First-principles data

- a Si vacancy near the interface of SiO2 on Si(111), 0.7 Å into the Si from interface 2, at a site bonded to 1 O + 3 Si: DFT (r2SCAN) (remark: one site in one model; one charge is only metastable; not converged with the cell's size; the same calculation in HSE06 missed its lab check) Et − Ev (+1/0), Si -1.13 eV
- interstitial Si near the interface of HfO2/SiO2 on Si(001), 1.7 Å into the amorphous SiO2 from interface 2, the first interface of SiO2 with HfO2, bonded to 2 O at charge +2, bonded to 3 O + 1 Si at charge 0: HISS (remark: one site in one model; one charge is only metastable; includes a wider rearrangement of the stack; the defect moves or rebonds away from this site; not converged with the cell's size; the same calculation in HSE06 missed its lab check) Et − Ev (+1/0), Si 1.95 eV
- interstitial H near the Si(001)/Si4O5N2 interface, on the a-Si4O5N2 side, 0.0 Å from interface 1, bonds to Si: 1 at charge +1, 1 at charge -1: HISS (remark: one site in one model; includes a wider rearrangement of the stack; its rebonding leaves an atom further out short of a bond; not converged with the cell's size; the same calculation in HSE06 missed its lab check) Et − Ev (0/-1), Si 0.95 eV
- O vacancy near the interface in ZrO2/SiO2/Si(001), interface 3 (2nd SiO2/ZrO2) + 3.7 Å into a-ZrO2, site with 3 bonded Zr: hybrid DFT (HSE06) (remark: one site in one model; a lower structure may be missing; this method missed its lab check) Et − Ev (+2/0), Si 0.59 eV, trap level depth Ec − Et for the +2/0 transition, relative to Ec of silicon 0.53 eV, ε(+2/0) − E_VBM, a-ZrO2 3.83 eV, conduction band minimum of amorphous ZrO2 minus the (+2/0) charge transition level 1.23 eV, ε(+2/0) − E_VBM, a-SiO2 4.44 eV, conduction band minimum of amorphous SiO2 minus the (+2/0) charge transition level 3.03 eV
- near-interface N–H complex (N on the Si site) in Si3N4/Si(001), 9.0 Å deep in Si, measured from interface 2: HISS (remark: one site in one model; one charge is only metastable; the passivant doesn't stay bonded at the defect; the same calculation in HSE06 missed its lab check) Et − Ev (+1/0), Si -0.18 eV
- V_O defect in the interface region of Si2N2O on Si(001), z = 4.0 Å into a-Si2N2O (z = 0 at interface 1), bonding neighbors: 2 Si: DFT (r2SCAN) (remark: one site in one model; one charge is only metastable; the same calculation in HSE06 missed its lab check) Et − Ev (+2/+1), Si -0.07 eV, Et − Ev (+2/0), Si -0.75 eV, Et − Ev (+1/0), Si -1.44 eV
- O_i near the interfaces of the Hf0.5Zr0.5O2/SiO2/Si(001) stack, amorphous SiO2 side, 0.9 Å from Si/SiO2 interface 1 at the upper Si(001) face, +1 charge state bonded to 2 Si, -2 state to 2 Si: HISS (remark: one site in one model; a metastable level in HSE06; its rebonding leaves an atom further out short of a bond; the defect moves or rebonds away from this site; not converged with the cell's size; the same calculation in HSE06 missed its lab check) Et − Ev (+1/0), Si 0.26 eV, Et − Ev (0/-1), Si 0.89 eV
- V_O defect in the interface region of Al2O3 on Si(001), 6.7 Å into amorphous Al2O3 from interface 2, the lower (001) face of Si against Al2O3, site bonded to 3 Al: DFT (r2SCAN) (remark: one site in one model; one charge is only metastable; the same calculation in HSE06 missed its lab check) Et − Ev (+1/0), Si 0.77 eV
- C on Si's site with added H near the interface of HfO2 on Si(001), 3.2 Å into the Si from interface 1, the upper (001) face of Si against HfO2: HISS (remark: one site in one model; one charge is only metastable; the passivant doesn't stay bonded at the defect; its depth differs with its charge; the same calculation in HSE06 missed its lab check) Et − Ev (+1/0), Si 1.67 eV